First-principles data

crystal & symmetry & theory & remark & formation energy [eV per atom] & measured \\
\hline
Ca$_{3}$Ga & Fm$\bar{3}$m & revTPSS & - & -0.10 & - \\
51R-SiC & - & PBE & - & -0.27 & SiC (β, cubic, F-43m): formation enthalpy -65.3 kJ/mol (298 K) \\
Ca3VSe4 & Pm-3m & PBEsol & - & -1.53 & - \\
Co$_{2}$Pd$_{2}$GeSi$_{3}$ & Pm & PBEsol & - & -0.58 & - \\
CoNiZnSn & P4mm & rSCAN & doubtful: it includes the strain energy of another functional's geometry & 0.03 & - \\
Sb$_{2}$Ge$_{2}$Se$_{2}$S$_{3}$ & P3m1 & rev-vdW-DF2 & - & -0.31 & - \\
B$_{2}$NP & C2/m & LDA & - & -0.38 & - \\
AgTaP$_{2}$ & R$\bar{3}$m & PBEsol & - & -0.16 & - \\
CdCl2-type CdBr2 & R-3m & PBE+D3(BJ) & - & -1.07 & formation enthalpy -314.6 kJ/mol (298 K) \\
La$_{2}$CF & R$\bar{3}$m & SevenNet-l3i5 (machine-learned potential) & - & -1.50 & - \\
Ti$_{2}$CO$_{2}$ & I4/mmm & r2SCAN & doubtful: it includes the strain energy of another functional's geometry & -1.35 & - \\
ZnGeN$_{2}$ & P2$_{1}$/c & LDA & doubtful: it includes the strain energy of another functional's geometry & -0.38 & - \\
Ti$_{4}$CoAl$_{7}$ & Pmmm & PBEsol & not the ground state; doubtful: it includes the strain energy of another functional's geometry & -0.40 & - \\
Ta2Se5 & Pmm2 & MACE-MPA-0 (machine-learned potential) & - & -0.36 & - \\
Al2NP & P3m1 & LDA & doubtful: it includes the strain energy of another functional's geometry & -0.71 & - \\
In$_{3}$Bi & Fm$\bar{3}$m & PBE+D3(BJ) & - & 0.02 & - \\
Cd2Zn2SeSTe2 & No. 156 & PBEsol & - & -0.51 & - \\
Bi$_{2}$TiFeO$_{6}$ & Amm2 & PBE & doubtful: it relaxed to a cell whose proportions differ from the given one's by over 8% & -1.68 & - \\
RuCoPd$_{2}$Si$_{8}$ & P2/m & PBE & - & -0.31 & - \\
CdGe$_{2}$I$_{6}$ & P$\bar{3}$m1 & LDA & - & -0.77 & - \\
B19 TiPt & Pmma & rSCAN & doubtful: it includes the strain energy of another functional's geometry & -0.99 & - \\
CsLaAl$_{2}$As$_{2}$ & Pm & PBE & - & -0.50 & - \\
NbTi$_{2}$MoN$_{4}$ & P4/mmm & PBE & doubtful: it includes the strain energy of another functional's geometry & -1.09 & - \\
Pb$_{3}$SiGe$_{4}$ & P$\bar{4}$3m & r²SCAN+SOC & - & 0.23 & - \\
ordered InSe$_{0.75}$S$_{0.25}$ & P3m1 & PBE+D3(BJ) & - & -0.50 & - \\
LiBiO3 & R-3 & PBE+D3 & - & -1.20 & - \\
NbGaBi & Cc & PBE & - & 0.00 & - \\
ordered RuGe$_{0.5}$Si$_{0.5}$ & P2$_{1}$ & vdW-DF-cx & doubtful: it includes the strain energy of another functional's geometry & -0.41 & - \\
WS3 & P21/c & revPBE & doubtful: it includes the strain energy of another functional's geometry & -0.25 & - \\
ordered Sc$_{0.5}$In$_{0.5}$N & C2/m & LDA & - & -1.18 & - \\
NaP2SbSe6 & C2 & PBE+D3(BJ) & - & -0.31 & - \\
PdAuSn4Sb4 & C222 & MACE-MPA-0 (machine-learned potential) & - & -0.09 & - \\